Computed values

We ran r²SCAN with semicore states on an O atom (bonded to 3 In and 1 Zn at 2.09 to 2.20 Å) in a-In-Zn-O (cation ratio In:Zn = 2:1) (defect-free, quenched sample 3) (remark: such values missed their lab check; a learned potential made the glass) and found that its ¹⁷O quadrupole coupling C_Q (eQV_zz/h) is 3.35 MHz.
When an O atom (bonded to 2 In and 1 Ga at 1.85 to 2.14 Å) in amorphous In-Ga-Zn-O (In:Ga:Zn = 2:3:1) (defect-free, quenched sample 7) is calculated with LAK on r²SCAN geometries (remark: such values missed their lab check; a learned potential made the glass), the ¹⁷O quadrupole coupling C_Q (eQV_zz/h) is 4.04 MHz.
We ran DFT (r2SCAN) on an O atom (bonded to 2 In and 2 Zn; 3.58 Å from the defect) at an O vacancy holding two H (charge +2; as one H on metal and a hydroxyl; the missing O was bonded to 1 In and 3 Zn; nearest metals Zn at 1.9 Å, Zn at 2.0 Å, In at 2.2 Å, Zn at 2.2 Å and Zn at 2.8 Å) in a-In-Zn-O (cation ratio In:Zn = 1:2) (remark: such values missed their lab check; a learned potential made the glass) and found that its ¹⁷O quadrupole coupling C_Q (eQV_zz/h) is -2.97 MHz and its ηQ is 0.62.
We ran DFT (r2SCAN) on an O atom (bonded to 3 In and 1 Ga; 3.82 Å from the defect) at interstitial H (charge +1; as a hydroxyl; nearest metals In at 2.5 Å, In at 2.7 Å, In at 2.7 Å, In at 2.8 Å and In at 2.9 Å) in amorphous In-Ga oxide (In:Ga = 2:1) (remark: such values missed their lab check; a learned potential made the glass) and found that its ¹⁷O quadrupole coupling C_Q (eQV_zz/h) is -3.42 MHz and its ηQ is 0.71.
We ran r²SCAN with semicore states on an O atom (bonded to 1 In and 2 Ga at 1.89 to 2.17 Å) in a-In-Ga-O (cation ratio In:Ga = 1:1) (defect-free, quenched sample 6) (remark: such values missed their lab check; a learned potential made the glass) and found that its ¹⁷O quadrupole coupling C_Q (eQV_zz/h) is 4.09 MHz.
When an O atom (bonded to 3 Ga; 3.64 Å from the defect) at interstitial H (charge -1; as a hydroxyl; nearest metals Ga at 2.2 Å, Ga at 2.3 Å, In at 2.7 Å, Ga at 3.3 Å and Ga at 3.6 Å) in a-In-Ga-O (cation ratio In:Ga = 1:5) is calculated with DFT (r2SCAN) (remark: such values missed their lab check; a learned potential made the glass; the structure isn't a minimum in HSE06; it may ionize in a larger cell; metals trap two of the electrons, and in HSE06 such forms are almost never as stable as charge +1), the ¹⁷O quadrupole coupling C_Q (eQV_zz/h) is 5.91 MHz and the ηQ is 0.30.
When an O atom (bonded to 2 Ga and 1 Zn; 3.84 Å from the defect) at interstitial H (charge -1; as a hydroxyl; nearest metals Ga at 2.3 Å, Zn at 2.4 Å, Zn at 2.6 Å, Zn at 2.7 Å and Zn at 3.0 Å) in amorphous Ga-Zn oxide (Ga:Zn = 1:2) is calculated with HSE06 on r²SCAN geometries (remark: such values missed their lab check; a learned potential made the glass; metals trap two of the electrons, and in HSE06 such forms are almost never as stable as charge +1; includes a lasting rearrangement of the glass), the ¹⁷O quadrupole coupling C_Q (eQV_zz/h) is 4.95 MHz.
We ran LAK on r²SCAN geometries on an O atom (bonded to 1 In, 1 Ga and 2 Zn at 1.88 to 2.13 Å) in amorphous In-Ga-Zn-O (In:Ga:Zn = 1:3:2) (defect-free, quenched sample 6) (remark: such values missed their lab check; a learned potential made the glass) and found that its ¹⁷O quadrupole coupling C_Q (eQV_zz/h) is 1.76 MHz.
We ran DFT (r2SCAN) on an O atom (bonded to 1 In and 2 Ga; to 2 In and 2 Ga without the defect; 3.15 Å from the defect) at interstitial H (charge +1; as a hydroxyl; nearest metals Ga at 2.3 Å, Ga at 2.4 Å, In at 2.8 Å, Ga at 3.0 Å and Ga at 3.0 Å) in a-In-Ga-O (cation ratio In:Ga = 1:2) (remark: such values missed their lab check; a learned potential made the glass) and found that its ¹⁷O quadrupole coupling C_Q (eQV_zz/h) is 4.53 MHz and its ηQ is 0.65.
We ran DFT (r2SCAN) on an O atom (bonded to 4 In; 3.02 Å from the defect) at interstitial H (charge +1; as a hydroxyl; nearest metals In at 2.4 Å, In at 2.6 Å, In at 2.7 Å, In at 2.9 Å and In at 3.0 Å) in a-In2O3 (remark: such values missed their lab check; a learned potential made the glass) and found that its ¹⁷O quadrupole coupling C_Q (eQV_zz/h) is 2.02 MHz and its ηQ is 0.81.
When an O atom (bonded to 2 In and 2 Zn; 3.90 Å from the defect) at interstitial H (charge +1; as a hydroxyl; nearest metals Zn at 2.4 Å, Zn at 2.4 Å, Zn at 2.5 Å, In at 2.7 Å and Zn at 2.7 Å) in a-In-Zn-O (cation ratio In:Zn = 1:5) is calculated with HSE06 on r²SCAN geometries (remark: such values missed their lab check; a learned potential made the glass), the ¹⁷O quadrupole coupling C_Q (eQV_zz/h) is 4.93 MHz.
We ran HSE06 on r²SCAN geometries on an O atom (bonded to 1 Ga and 3 Zn; 2.94 Å from the defect) at an O vacancy (charge +2; the missing O was bonded to 1 Ga and 3 Zn; nearest metals Zn at 2.2 Å, Zn at 2.4 Å, Zn at 2.8 Å, Ga at 2.9 Å and Ga at 3.1 Å) in a-Ga-Zn-O (cation ratio Ga:Zn = 1:5) (remark: such values missed their lab check; a learned potential made the glass; includes a lasting rearrangement of the glass) and found that its ¹⁷O quadrupole coupling C_Q (eQV_zz/h) is 2.15 MHz.
We ran HSE06 on r²SCAN geometries on an O atom (bonded to 2 Ga and 1 Zn; 2.79 Å from the defect) at interstitial H (charge -1; as H on metal; nearest metals Ga at 1.7 Å, Ga at 1.8 Å, Zn at 2.7 Å, Zn at 3.0 Å and Ga at 3.1 Å) in a-Ga-Zn-O (cation ratio Ga:Zn = 2:1) (remark: such values missed their lab check; a learned potential made the glass; usually not the lowest form at this charge) and found that its ¹⁷O quadrupole coupling C_Q (eQV_zz/h) is 6.01 MHz.
When an O atom (bonded to 2 Ga and 2 Zn; 2.81 Å from the defect) at interstitial H (charge +1; as a hydroxyl; nearest metals Zn at 2.3 Å, Zn at 2.3 Å, Ga at 2.4 Å, Zn at 2.5 Å and Ga at 3.0 Å) in amorphous Ga-Zn oxide (Ga:Zn = 1:1) is calculated with LAK on r²SCAN geometries (remark: such values missed their lab check; a learned potential made the glass), the ¹⁷O quadrupole coupling C_Q (eQV_zz/h) is 3.53 MHz.
When an O atom (bonded to 2 Ga and 1 Zn at 1.82 to 2.05 Å) in a-Ga-Zn-O (cation ratio Ga:Zn = 5:1) (defect-free, quenched sample 8) is calculated with LAK on r²SCAN geometries (remark: such values missed their lab check; a learned potential made the glass; the sign means little, as η is near 1), the ¹⁷O quadrupole coupling C_Q (eQV_zz/h) is -4.61 MHz.
We ran DFT (r2SCAN) on an O atom (of a hydroxyl; neighbours Ga at 1.84 Å (which has 4 O), Zn at 2.02 Å (5 O); H at 0.983 Å; 0.98 Å from the defect) at interstitial H (charge +1; as a hydroxyl; nearest metals Ga at 2.4 Å, Zn at 2.5 Å, In at 2.9 Å, Zn at 3.0 Å and Ga at 3.3 Å) in a-InGaZnO4 obtained at a quenching rate of 3 K ps⁻¹ (remark: such values missed their lab check; a learned potential made the glass) and found that its ¹⁷O quadrupole coupling C_Q (eQV_zz/h) is 7.41 MHz and its ηQ is 0.59.
When an O atom (bonded to 3 Ga; 3.90 Å from the defect) at interstitial H (charge +1; as a hydroxyl; nearest metals Ga at 2.4 Å, Ga at 2.4 Å, Ga at 2.6 Å, Ga at 2.7 Å and Ga at 3.4 Å) in amorphous Ga2O3 is calculated with DFT (r2SCAN) (remark: such values missed their lab check; a learned potential made the glass), the ¹⁷O quadrupole coupling C_Q (eQV_zz/h) is 5.47 MHz and the ηQ is 0.46.
We ran HSE06 on r²SCAN geometries on an O atom (bonded to 2 In and 2 Zn; 2.49 Å from the defect) at an O vacancy with one H 3.5 Å away (charge -1; as H on metal; the missing O was bonded to 3 In and 1 Zn; the metals nearest to the vacant site are In at 1.9 Å, In at 2.2 Å, In at 2.2 Å, In at 2.4 Å and Zn at 2.9 Å) in amorphous In-Ga-Zn oxide (In:Ga:Zn = 4:2:3) (remark: such values missed their lab check; a learned potential made the glass; it may ionize in a larger cell; metals trap two of the electrons, and in HSE06 such forms are almost never as stable as charge +1; the sign means little, as η is near 1) and found that its ¹⁷O quadrupole coupling C_Q (eQV_zz/h) is 3.06 MHz.
When an O atom (bonded to 4 In; 3.30 Å from the defect) at an O vacancy (charge +2; the missing O was bonded to 2 In and 1 Ga; nearest metals In at 2.0 Å, In at 2.3 Å, Ga at 2.5 Å, In at 3.1 Å and In at 3.4 Å) in amorphous In-Ga-Zn oxide (In:Ga:Zn = 2:1:1) is calculated with LAK on r²SCAN geometries (remark: such values missed their lab check; a learned potential made the glass; includes a lasting rearrangement of the glass), the ¹⁷O quadrupole coupling C_Q (eQV_zz/h) is 1.81 MHz.
We ran HSE06 on r²SCAN geometries on an O atom (bonded to 3 In; 2.67 Å from the defect) at an O vacancy holding one H (charge +1; as H on metal; the missing O was bonded to 2 In, 1 Ga and 1 Zn; nearest metals Ga at 1.9 Å, In at 2.3 Å, Zn at 2.5 Å, In at 2.7 Å and In at 3.9 Å) in amorphous In-Ga-Zn-O (In:Ga:Zn = 4:1:1) (remark: such values missed their lab check; a learned potential made the glass) and found that its ¹⁷O quadrupole coupling C_Q (eQV_zz/h) is 5.61 MHz.
We ran DFT (r2SCAN) on an O atom (bonded to 2 In and 1 Ga; 2.82 Å from the defect) at interstitial H (charge -1; as a hydroxyl; nearest metals Ga at 2.3 Å, In at 2.3 Å, In at 2.6 Å, In at 2.9 Å and Ga at 2.9 Å) in amorphous In-Ga-Zn-O (In:Ga:Zn = 3:2:1) (remark: such values missed their lab check; a learned potential made the glass; it may ionize in a larger cell; metals trap two of the electrons, and in HSE06 such forms are almost never as stable as charge +1) and found that its ¹⁷O quadrupole coupling C_Q (eQV_zz/h) is 5.75 MHz and its ηQ is 0.54.
When an O atom (bonded to 1 In and 3 Zn; 2.90 Å from the defect) at an O vacancy with one H 2.7 Å away (charge -1; as H on metal; the missing O was bonded to 1 In and 3 Zn; the metals nearest to the vacant site are Zn at 1.6 Å, Zn at 1.8 Å, In at 2.0 Å, Zn at 2.2 Å and Zn at 3.1 Å) in amorphous In-Ga-Zn oxide (In:Ga:Zn = 5:1:6) is calculated with HSE06 on r²SCAN geometries (remark: such values missed their lab check; a learned potential made the glass; it may ionize in a larger cell; metals trap two of the electrons, and in HSE06 such forms are almost never as stable as charge +1), the ¹⁷O quadrupole coupling C_Q (eQV_zz/h) is -2.90 MHz.
We ran r²SCAN with semicore states on an O atom (bonded to 1 Ga and 2 Zn at 1.85 to 1.96 Å) in amorphous In-Ga-Zn-O (In:Ga:Zn = 1:3:6) (defect-free, quenched sample 5) (remark: such values missed their lab check; a learned potential made the glass) and found that its ¹⁷O quadrupole coupling C_Q (eQV_zz/h) is 4.78 MHz.
When an O atom (bonded to 2 In and 2 Zn; to 2 In and 1 Zn without the defect; 2.63 Å from the defect) at an O vacancy holding one H (charge -1; as H on metal; the missing O was bonded to 2 In and 2 Zn; nearest metals Zn at 1.7 Å, In at 2.2 Å, Zn at 2.3 Å, In at 2.6 Å and Zn at 3.7 Å) in amorphous In-Ga-Zn-O (In:Ga:Zn = 3:1:1) is calculated with DFT (r2SCAN) (remark: such values missed their lab check; a learned potential made the glass; it may ionize in a larger cell; metals trap two of the electrons, and in HSE06 such forms are almost never as stable as charge +1), the ¹⁷O quadrupole coupling C_Q (eQV_zz/h) is 2.73 MHz and the ηQ is 0.20.
When an O atom (bonded to 1 In and 3 Zn; 3.12 Å from the defect) at an O vacancy with one H 3.4 Å away (charge -1; as H on metal; the missing O was bonded to 1 Ga and 2 Zn; the metals nearest to the vacant site are Zn at 1.6 Å, Zn at 1.7 Å, Zn at 2.1 Å, Zn at 2.2 Å and Zn at 3.3 Å) in amorphous In-Ga-Zn oxide (In:Ga:Zn = 1:1:4) is calculated with LAK on r²SCAN geometries (remark: such values missed their lab check; a learned potential made the glass; it may ionize in a larger cell; metals trap two of the electrons, and in HSE06 such forms are almost never as stable as charge +1; includes a lasting rearrangement of the glass), the ¹⁷O quadrupole coupling C_Q (eQV_zz/h) is -2.49 MHz.
We ran DFT (r2SCAN) on an O atom (bonded to 2 In, 1 Ga and 1 Zn; 3.35 Å from the defect) at interstitial H (charge -1; as a hydroxyl; nearest metals In at 2.7 Å, Zn at 2.7 Å, Zn at 2.7 Å, Ga at 2.9 Å and Zn at 3.0 Å) in amorphous In-Ga-Zn-O (In:Ga:Zn = 2:1:2) (remark: such values missed their lab check; a learned potential made the glass; metals trap two of the electrons, and in HSE06 such forms are almost never as stable as charge +1; includes a lasting rearrangement of the glass) and found that its ¹⁷O quadrupole coupling C_Q (eQV_zz/h) is -3.09 MHz and its ηQ is 0.23.
When an O atom (bonded to 4 Zn at 1.90 to 2.14 Å) in amorphous In-Ga-Zn-O (In:Ga:Zn = 2:1:3) (defect-free, quenched sample 5) is calculated with LAK on r²SCAN geometries (remark: such values missed their lab check; a learned potential made the glass), the ¹⁷O quadrupole coupling C_Q (eQV_zz/h) is -2.65 MHz.
We ran HSE06 on r²SCAN geometries on an O atom (bonded to 2 In and 2 Zn; 2.60 Å from the defect) at an O vacancy holding one H (charge +1; as H on metal; the missing O was bonded to 3 In and 1 Zn; nearest metals In at 1.8 Å, In at 2.0 Å, Zn at 2.2 Å, In at 2.4 Å and In at 3.4 Å) in a-In-Zn-O (cation ratio In:Zn = 5:1) (remark: such values missed their lab check; a learned potential made the glass; includes a lasting rearrangement of the glass) and found that its ¹⁷O quadrupole coupling C_Q (eQV_zz/h) is -2.64 MHz.
When an O atom (bonded to 3 In and 1 Ga; 3.83 Å from the defect) at interstitial H (charge +1; as a hydroxyl; nearest metals In at 2.4 Å, In at 2.6 Å, Ga at 2.8 Å, In at 2.8 Å and In at 3.0 Å) in a-In-Ga-O (cation ratio In:Ga = 3:1) is calculated with LAK on r²SCAN geometries (remark: such values missed their lab check; a learned potential made the glass; includes a lasting rearrangement of the glass), the ¹⁷O quadrupole coupling C_Q (eQV_zz/h) is 2.86 MHz.
When an O atom (bonded to 3 Ga; 2.77 Å from the defect) at an O vacancy holding one H (charge -1; as H on metal; the missing O was bonded to 2 Ga and 1 Zn; nearest metals Zn at 1.6 Å, Ga at 1.7 Å, Ga at 1.9 Å, Ga at 3.2 Å and Ga at 3.2 Å) in amorphous In-Ga-Zn-O (In:Ga:Zn = 1:4:1) is calculated with LAK on r²SCAN geometries (remark: such values missed their lab check; a learned potential made the glass; metals trap two of the electrons, and in HSE06 such forms are almost never as stable as charge +1), the ¹⁷O quadrupole coupling C_Q (eQV_zz/h) is 5.75 MHz.
When an O atom (bonded to 2 In and 2 Zn; 3.06 Å from the defect) at interstitial H (charge -1; as H on metal; nearest metals Zn at 1.7 Å, Zn at 1.8 Å, Zn at 2.8 Å, Zn at 3.0 Å and In at 3.0 Å) in amorphous In-Ga-Zn-O (In:Ga:Zn = 1:1:2) is calculated with HSE06 on r²SCAN geometries (remark: such values missed their lab check; a learned potential made the glass; usually not the lowest form at this charge), the ¹⁷O quadrupole coupling C_Q (eQV_zz/h) is -2.39 MHz.
When an O atom (bonded to 3 In and 1 Zn; 3.51 Å from the defect) at interstitial H (charge -1; as a hydroxyl; nearest metals Zn at 2.3 Å, In at 2.5 Å, Zn at 2.5 Å, Zn at 2.7 Å and In at 3.0 Å) in a-In-Zn-O (cation ratio In:Zn = 1:1) is calculated with LAK on r²SCAN geometries (remark: such values missed their lab check; a learned potential made the glass; it may ionize in a larger cell; metals trap two of the electrons, and in HSE06 such forms are almost never as stable as charge +1; includes a lasting rearrangement of the glass), the ¹⁷O quadrupole coupling C_Q (eQV_zz/h) is -2.80 MHz.